First-principles data

* InAlAsSb(100) slab [Pmn21, #31], 15.1 Å film: HSE12 IP 5.43 eV
* Ba2Ag2SeTeF2 [P4mm, #99], substitutional Sb impurity at the Te site, 1 in 4: PBEsol (remark: doubtful) net magnetic moment of the simulation cell (spin only) 0.333 μB, maximum atom-resolved spin moment 0.076 μB
* copper chromium selenide CuCr2Se4 [I41/amd, #141], substitutional Bi impurity at the Cu site, 1 in 4: PBEsol cell parameter a 7.375 Å, lattice constant c 10.45 Å, mean distance between the dopant and its 4 nearest neighbours 2.702 Å, relative variation of the volume per atom 6.449 %
* anti-ThCr2Si2-type La2BiO2, substitutional Nb impurity at the La site, 25% Nb: LAK DOS near EF (about ±0.4 eV) 0.398 states/eV per atom
* intermetallic BaPdAg2In4 [R-3m, #166], substitutional Cu impurity at the Pd site, 1 in 4: r2SCAN+rVV10 DOS near EF (about ±0.4 eV) 0.379 states/eV per atom
* Sn4GeTe5 [R-3m, #166]: PBEsol (remark: without LO-TO splitting) highest Γ-point phonon frequency 146 cm-1
* intermetallic TiCoAl [P63/mmc, #194]: LDA (remark: doubtful: the average over energy may be far from the value at the Fermi level itself, and can even change the other way) DOS near EF (about ±0.4 eV) 0.391 states/eV per atom
* intermetallic WPd12 [Im-3, #204], substitutional Au impurity at the Pd site, 1 in 24: PBEsol DOS near EF (about ±0.4 eV) 1.045 states/eV per atom
* intermetallic Ca2Mg5Y(100) slab [I4/mmm, #139], 13.3 Å film: r2SCAN+D3(BJ)-ATM WF 3.34 eV
* Nb2IrPd, (110) film, about 8 Å thick, with Ta for the outermost Nb: WC calculated bandgap 0.00 eV
* copper indium sulfide (CuInS2) [R3m, #160], (11-20) surface, 5.8 Å film: r2SCAN IP 4.86 eV [experiment: CuInS2 (I-42d): ionisation energy = 5.05 eV]
* molybdenum cobalt nickel silicide Mo2CoNi2Si4 [P-3m1, #164], (10-10) surface, 9.8 Å film: PBEsol surface energy γ 1.72 J/m²
* intermetallic Y2ZnSn(001) slab [P21/m, #11], 7.9 Å film: PBEsol WF 2.82 eV
* magnesium silver bismuth selenide MgAg5Bi2Se8 [P1, #1], close pair: r2SCAN DOS near EF (about ±0.4 eV) 0.499 states/eV per atom
* barium palladium germanide BaPdGe2 [R-3m, #166], (11-20) surface, 4.3 Å film: HSE03+SOC (remark: doubtful) DOS near EF (about ±0.2 eV) 0.424 states/eV per atom
* La2BiO5 [P1], neutral O vacancy (site 4 of 5), 32-atom cell: HLE17 calculated largest spacing between adjacent energy levels near the Fermi level 1.804 eV, calculated energy separation between the highest filled and lowest empty states 1.804 eV
* tungsten aluminum oxide WAlO4 [P21/c, #14]: LDA calculated bandgap 0.00 eV
* Mg2Zn4S5Te [P3], neutral Zn vacancy (next to 3 S and 1 Te), 36-atom cell, from the pure elements: HSE06 (remark: doubtful: it includes the strain energy of another functional's geometry) defect formation enthalpy ΔHf 4.29 eV
* Sc4N2Se3(010) slab [C2/m, #12], 7.3 Å film: HSEsol calculated minimum direct band gap 2.412 eV
* intermetallic BaPdAg2(11-20) slab [R-3m, #166], 6.9 Å film: LDA (remark: doubtful: it includes the strain energy of another functional's geometry) surface energy γ 1.08 J/m²
* barium lanthanum copper sulfide Ba2LaCu5S6 [C2/m, #12], substitutional Sb impurity at the S site (3-fold site), 1 in 12: HSE06 calculated largest spacing between adjacent energy levels near the Fermi level 1.074 eV, calculated energy separation between the highest filled and lowest empty states 0.000 eV
* vanadium nickel germanide VNi2Ge [P21/m, #11], (010) surface, 3.8 Å film: r2SCAN DOS near EF (about ±0.2 eV) 1.126 states/eV per atom
* intermetallic Ta2MoPd(110) slab [P4/mmm, #123], 9.1 Å film: r2SCAN+SOC calculated bandgap 0.00 eV
* intermetallic CaAuAl(100) slab [P4/nmm, #129], 6.4 Å film: HSE06 (remark: doubtful: it includes the strain energy of another functional's geometry) surface energy γ 1.00 J/m²